* monoclinic Ni1 Pt1 Si4 Ti2 (#6): PET-OMat-S (machine-learned potential) bulk modulus B 136 GPa
* orthorhombic Nd2 Ni1 O4 (#69): PBEsol lattice constant a 5.276 angstrom, lattice constant b 5.331 angstrom, c lattice constant 12.17 angstrom, mass per unit volume 7.978 g/cm³, average nearest-neighbour interatomic distance 2.066 angstrom